DFT results

cubic ZnBe$_3$Se$_4$ (space group P-43m) by DFT (r2SCAN) => frequency of the strongest IR mode 451 cm-1, I$_{IR}$ of the strongest band 2925 km/mol, ΣI_IR 3475 km/mol, frequency of the highest polar LO mode 564 cm-1
cubic silica (space group I-43m) by DFT (r2SCAN) => frequency of the strongest IR mode 1093 cm-1, I$_{IR}$ of the strongest band 1841 km/mol, ΣI_IR 2414 km/mol, frequency of the highest polar LO mode 1230 cm-1
wolframite-type gallium niobate by DFT (r2SCAN) => frequency of the strongest IR mode 586 cm-1, I$_{IR}$ of the strongest band 1567 km/mol, ΣI_IR 7812 km/mol, frequency of the highest polar LO mode 834 cm-1
orthorhombic TlFeF$_3$ (space group Cmmm) by r2SCAN+U and HSE06 => frequency of the strongest IR mode 183 cm-1, I$_{IR}$ of the strongest band 190 km/mol, ΣI_IR 1322 km/mol, frequency of the highest polar LO mode 471 cm-1